Crystal; Symmetry; Theory; Electron effective mass [mₑ]
MnSbO4; Pbcn; r²SCAN+U; 1.90
trigonal NaAgSnCl6; P-31c; r²SCAN+rVV10; 0.58
tetragonal C12H8CdN2O4S; P-42_1m; r²SCAN+rVV10; 17.00
triclinic C15H17N5O2; P-1; r²SCAN+rVV10; 11.00
orthorhombic Nd3Ti4O12; Pnma; r²SCAN+U; 2.20
hexagonal K3Nb3Si2O13; P-62c; DFT (r2SCAN); 1.20
orthorhombic Li2AcPO; Cmcm; DFT (r2SCAN); 0.54
monoclinic Na4ZnPd3O8; C2/m; DFT (r2SCAN); 0.71
monoclinic BaCuIrO6; C2; DFT (r2SCAN); 7.10
Rb4Ce3PuSe8; R-3m; r²SCAN+rVV10; 15.00
monoclinic Cs4H2BrCl; P2/m; r²SCAN+rVV10; 0.55
hexagonal elpasolite Cs2NaAlF6; -; DFT (r2SCAN); 0.48
monoclinic Ba2As2Te5; P2_1; r²SCAN+rVV10; 0.53
monoclinic Cs2PbV3F12; C2/m; r²SCAN+U; 6.70
RbPb3Cl7; C2/m; r²SCAN+rVV10; 0.57
Cs4Zn2PbSn; Amm2; DFT (r2SCAN); 0.66
BaBi2O6; Fddd; DFT (r2SCAN); 0.49
tetragonal Ac2CuO4; I4/mmm; DFT (r2SCAN); 1.50
orthorhombic FrAgCu2Cl4; I222; r²SCAN+rVV10; 0.58
CsBaHgF6; Imma; DFT (r2SCAN); 22.00
trigonal In3SeBr7; P3m1; r²SCAN+rVV10; 0.40
rhombohedral AgSbS3; R-3; r²SCAN+rVV10; 0.16
rocksalt AgF; -; HSE06 with spin–orbit coupling; 0.43
tetragonal Fr3AmF8; I4/mmm; DFT (r2SCAN); 22.00
tetragonal MgGeN2; I-42d; DFT (r2SCAN); 0.26
monoclinic K3PmTm2O6; C2/m; DFT (r2SCAN); 0.71
orthorhombic AcAmZr2O7; Imma; DFT (r2SCAN); 19.00
KBrO2F2; Cmcm; DFT (r2SCAN); 6.80
rhombohedral La2NiSnO6; R-3; r²SCAN+U; 2.50
monoclinic Cs2TlInI4; P2/m; r²SCAN+rVV10; 0.48
monoclinic ordered CaHf0.5Zr0.5O3; P2_1/c; DFT (r2SCAN); 1.00
Nd2ScRhO6; P21/c; DFT (r2SCAN); 1.20